Crystal	Symmetry	System	Theory	Average volume per atom [Å^3/atom]
tetradymite-type Bi2Te2Se	R-3m	-	rev-vdW-DF2	34
PtNiAl2	Fm-3m	-	BLYP	14
gadolinium orthogallate	R-3c	-	hybrid DFT (HSE06)	11
HfGeSe4	I4_1/a	+1.2% uniaxial strain along [100]	DFT (PBEsol)	22